With r²SCAN+rVV10, we obtain for KFeBr₃ (Pnma) a CBM spin splitting of 0.00 eV.
Calculations on BaCuO₂ (Cmcm) with PBE+D3 yield a max. atomic moment of 0.50 Bohr magnetons, a net magnetization of 0.00 T and an E(lowest non-FM order) − E(FM) of -11 meV per magnetic atom.
With vdW-DF3-opt2, we obtain for SrCaBr₄ (R-3m) an E_form of -2.11 eV atom⁻¹.
With r²SCAN, we obtain for AcAsOSe₂ (P2₁/m) an E_form of -1.74 eV atom⁻¹.
Calculations on AcSbAs (Cmce) with r²SCAN+rVV10 yield a volume per atom of 29.9 Å^3/atom.
With r²SCAN, we obtain for KCaLaWO6 (F-43m) a computed energy gap of 2.82 eV.
With HSE, we obtain for LiInSi2N4 (Pc) a computed smallest direct gap of 4.38 eV.
With r²SCAN, we obtain for La₃Sb₂As (P-3m1) an E_form of -1.62 eV atom⁻¹.
Calculations on BaVRuH₆ (Fdd2) with r²SCAN yield a computed energy gap of 0.58 eV.
Calculations on MgIn2S4 (P3m1) with r²SCAN yield a density ρ of 3.74 g cm⁻³. In the lab, MgIn2S4 (spinel, Fd-3m) shows a density of 4.132 g/cm³ (X-ray density).
With r²SCAN, we obtain for K2CrIr3P4 (C222) a max. atomic moment of 2.09 Bohr magnetons, a net magnetization of 0.00 T, an abs((N_↑ − N_↓)/(N_↑ + N_↓)) at EF of 0.0 % and an E(lowest non-FM order) − E(FM) of -12 meV per magnetic atom.
With r²SCAN, we obtain for CsRbPa2Se6 (Amm2) an E_form of -1.63 eV atom⁻¹.
With r²SCAN+U, we obtain for Li₃Mn₂In₃O₈ (P3m1) a max. atomic moment of 3.96 Bohr magnetons, a net magnetization of 0.00 T and an E(lowest non-FM order) − E(FM) of -177 meV per magnetic atom.
With GGA-PBE, we obtain for CaPtSn (Pnma) a density ρ of 8.56 g cm⁻³, a decomposition energy (negative if stable) of -75 meV atom⁻¹, an energy of cohesion of 4.45 eV atom⁻¹ and a DOS at the Fermi level of 0.41 per eV per atom.
With r²SCAN+rVV10, we obtain for K₃VCl₅ (P6₃/mcm) a net magnetization of 0.00 μ_B/atom.
Calculations on La₃OsI₃ (I4₁32) with r²SCAN+rVV10 yield a net magnetization of 0.00 μ_B/atom.
With r²SCAN, we obtain for the (111) surface of CsCl-type LaIn (Pm-3m) a specific surface energy of 0.91 J/m2.
Calculations on Y2Mn3RuGe4 (P-4m2) with r²SCAN yield a net magnetization of 0.31 μ_B/atom.
Calculations on K₂GeI₆ (P4/mnc) with r²SCAN+rVV10 yield a net magnetization of 0.00 μ_B/atom.
Calculations on (H₃O)₄K₃Li(SO₄)₄ (P1) with r²SCAN+rVV10 yield a density ρ of 2.29 g cm⁻³, a decomposition energy (negative if stable) of 23 meV atom⁻¹ and an energy of cohesion of 4.03 eV atom⁻¹.
With r²SCAN+rVV10, we obtain for CrRuP₄ (P2/m) an E_form of -0.54 eV atom⁻¹.
With GGA-PBE, we obtain for Hf₃InN (Pm-3m) an E_form of -0.69 eV atom⁻¹.
Calculations on FeNiB₂ (Pmc2₁) (spin-paired calculation) with r²SCAN yield a volume per atom of 7.7 Å^3/atom.
With GGA-PBE, we obtain for ReB (P-6m2) an E_form of -0.30 eV atom⁻¹.